Computed values

rhombohedral CaSnGeP2 [#160] by optB88-vdW (remark: doubtful: it includes the strain energy of another functional's geometry) → energy of mixing ΔE_mix (reference states: CaGe2P2 and CaSn2P2, both in space group R-3m) 2.814 meV/atom